monoclinic ZrO2 (P21/c), Os on Zr's site, charge -2, atom: O with 3 Zr at 2.13 to 2.29 Å and 1 Os at 2.32 Å, 2.3 Å from the defect by r2SCAN meta-GGA => Bader charge of O (ground state) -1.30 e, change in the Bader charge of O (from the perfect crystal) 0.06 e
(0001) face of hexagonal-phase La2O3 after hydroxylation, with OH at an areal density of 10.0 nm⁻², surface O atom (bonded to 2 H and La; donating an H bond to O; 0.7 Å above the adsorbate-free surface's top heavy atom) beside reacted SiHCl3 (split into Cl2HSi (on O) and Cl (on La)), surface coverage 0.83 nm⁻² by r²SCAN on r²SCAN+rVV10 geometries (remark: one of several forms of this termination; the surface is metastable, as it has a lower form; other products may be lower; a little less sure, as it converged slowly) => Bader charge of O (with the core hole, counting its charge) -0.84 e
bare β-Ga2O3(010), surface O atom (bonded to Ga, and to Si of the adsorbate; 0.7 Å above the adsorbate-free surface's top heavy atom) beside reacted SiF4 (split into F3Si (on Ga and O) and F (on Ga)), coverage 0.73 per nm² by r²SCAN on r²SCAN+rVV10 geometries (remark: the surface is metastable, as it has a lower form; other products may be lower) => Bader charge of O (ground state) -1.48 e, Bader charge of O (with the core hole, counting its charge) -0.83 e
amorphous HfO2 surface with F at an areal density of 6.7 atoms/nm², surface O atom (bonded to 3 Hf, and to In of the adsorbate; 3.2 Å below the adsorbate-free surface's top heavy atom) beside intact adsorbed InMe3, surface coverage 0.84 nm⁻² by r²SCAN on r²SCAN+rVV10 geometries (remark: one small patch, and a learned potential made the glass; the surface is metastable, as it has a lower form) => Bader charge of O (ground state) -1.35 e, Bader charge of O (with the core hole, counting its charge) -0.83 e
low quartz (SiO2), Na(i)-Ga(Si) complex, net charge 0 e by r2SCAN meta-GGA => Bader charge of O (one atom 3.3 Å from the defect's centre) -1.64 e, Bader charge of O (one atom 3.4 Å from the defect's centre) -1.64 e, Bader charge of O (mean over 2 atoms 3.5 Å from the defect's centre) -1.64 e, Bader charge of Si (one atom 3.5 Å from the defect's centre) 3.25 e, Bader charge of Si (one atom 3.9 Å from the defect's centre) 3.25 e, Bader charge of Si (one atom 4.1 Å from the defect's centre) 3.26 e
bare β-Si3N4(0001), O atom (in C5MoO5; bonded to C, and to Si of the surface; O-C 1.35 Å, O-surface Si 1.66 Å) of reacted Mo(CO)6 (split into C5MoO5 (on N and Si) and CO (on N and Si)), coverage 0.67 per nm² by r²SCAN on r²SCAN+rVV10 geometries (remark: the surface is metastable, as it has a lower form; other products may be lower) => Bader charge of O (ground state) -1.38 e, Bader charge of O (with the core hole, counting its charge) -0.80 e, adsorbate's gain of Bader electrons with the core hole (which overstates the charge transfer) 0.33
ordered Hf0.5Zr0.5O2 (Pc, monoclinic), V(O)-Sr(Hf) complex, polar orthorhombic, layer-by-layer Hf/Zr ordering on (001), defect charge -2, O site (nearest neighbors: 2 Hf at 2.04–2.13 Å, 1 Zr at 2.17 Å) by r2SCAN meta-GGA (remark: the vacancy's electrons may be shared out unevenly) => Bader charge of O (one atom 2.4 Å from the defect's centre) -1.32 e, Bader charge of O (one atom 2.6 Å from the defect's centre) -1.33 e, Bader charge of O (mean over 2 atoms 2.7 Å from the defect's centre) -1.33 e, Bader charge of Hf (one atom 2.8 Å from the defect's centre) 2.21 e, Bader charge of Zr (one atom 2.8 Å from the defect's centre) 2.08 e, Bader charge of O (one atom 2.9 Å from the defect's centre) -1.33 e
cubic Y2O3 (Ia-3), Ge on Y's site next to interstitial O, charge +1, on the Y site with 6 O at 2.25 to 2.33 Å by r2SCAN meta-GGA => Bader charge of O (one atom 1.0 Å from the defect's centre) -0.72 e, Bader charge of O (one atom 2.0 Å from the defect's centre) -1.38 e, Bader charge of O (one atom 2.1 Å from the defect's centre) -0.78 e, Bader charge of O (mean over 2 atoms 2.2 Å from the defect's centre) -1.40 e, Bader charge of O (one atom 2.6 Å from the defect's centre) -1.39 e, Bader charge of O (one atom 2.7 Å from the defect's centre) -1.43 e
hydroxylated (0001) slab of wurtzite ZnO (bridging OH: 5.6 nm⁻²), surface O atom (bonded to 2 Zn, and to Sn of the adsorbate; 0.2 Å above the adsorbate-free surface's top heavy atom) beside the adsorbed product of the step O-SnMe3* + H2O → O-SnMe2(OH)* + CH4 (earlier: SnMe4 binds at O-H and loses Me as CH4), surface coverage 0.92 nm⁻² by r²SCAN on r²SCAN+rVV10 geometries (remark: the slab has an unscreened polarization field; the product may have lower forms) => Bader charge of O (ground state) -1.27 e, Bader charge of O (with the core hole, counting its charge) -0.79 e
magnesium oxide (MgO), B(Mg)-B(Mg) complex, net charge 0 e by r2SCAN meta-GGA (remark: leaves out electrons in basins with no nucleus) => Bader charge of O (mean over 2 atoms 1.6 Å from the defect's centre) -1.64 e, Bader charge of O (mean over 2 atoms 2.2 Å from the defect's centre) -1.64 e, Bader charge of Mg (mean over 2 atoms 2.7 Å from the defect's centre) 1.66 e, Bader charge of O (mean over 2 atoms 2.8 Å from the defect's centre) -1.65 e, Bader charge of O (mean over 2 atoms 3.0 Å from the defect's centre) -1.64 e, Bader charge of Mg (mean over 2 atoms 3.3 Å from the defect's centre) 1.66 e
alpha-Al2O3 (R-3c, rhombohedral), Zr(Al)-N(O) complex, net charge 0 e by r2SCAN meta-GGA => Bader charge of O (one atom 3.5 Å from the defect's centre) -1.68 e, Bader charge of O (one atom 3.6 Å from the defect's centre) -1.68 e
bare W(110), O atom (bonded to C, and to 2 W of the surface) of intact adsorbed CF3COOH, coverage 0.88 per nm² by r²SCAN on r²SCAN+rVV10 geometries => Bader charge of O (ground state) -1.16 e, Bader charge of O (with the core hole, counting its charge) -0.75 e, adsorbate's gain of Bader electrons with the core hole (which overstates the charge transfer) 0.56
alpha-quartz GeO2 (P3121), F on O's site next to interstitial H, charge 0, atom: O with 2 Ge at 1.76 to 1.79 Å, 2.6 Å from the defect by r2SCAN meta-GGA => Bader charge of O (ground state) -1.25 e, change in the Bader charge of O (from the perfect crystal) 0.01 e
(001)-oriented anatase TiO2 after surface hydroxylation (4.7 × 10¹⁴ terminal OH groups/cm²), O atom (in C11H19O2Ti; bonded to C and Ti) of the adsorbed product of the step O-Ti(C5Me5)(OMe)2* + H2O → O-Ti(C5Me5)(OH)(OMe)* + MeOH (earlier: Ti(C5Me5)(OMe)3 binds at O-H and loses OMe as MeOH), surface coverage 0.78 nm⁻² by r²SCAN on r²SCAN+rVV10 geometries (remark: the real surface's full reconstruction is left out; the product may have lower forms) => Bader charge of O (ground state) -1.12 e, Bader charge of O (with the core hole, counting its charge) -0.69 e, adsorbate's gain of Bader electrons with the core hole (which overstates the charge transfer) 0.18
rhombohedral LaAlO3, Sr(La)-Si(Al) complex, charge 0, atom: O with 1 Si at 1.81 Å, 1 Al at 2.00 Å, 3 La at 2.53 to 2.69 Å and 1 Sr at 2.86 Å, 1.8 Å from the defect by r2SCAN meta-GGA => Bader charge of O (ground state) -1.57 e, change in the Bader charge of O (from the perfect crystal) -0.02 e